Task: estimate the DFT-PBEsol result for a single Ru adatom at an Cu-decorated B step of Ru(0001) (triangular microfacet, Cu in every third edge site) (remark: the same calculation in r2SCAN+rVV10 missed its lab check on barriers; functionals disagree on its spin; the added element's arrangement is assumed).
Answer: hopping activation energy on the upper side of the step, on the terrace 0.789 eV, activation energy for adatom hopping along the foot of the step 0.950 eV, E_a for step descent by hopping (initial state at the upper step edge) 0.819 eV, E_ES (hopping), descent saddle relative to terrace saddle 0.297 eV, E_ex for descent of the step (from the upper edge) 0.318 eV and excess energy of the exchange-descent transition state over the terrace-diffusion transition state -0.204 eV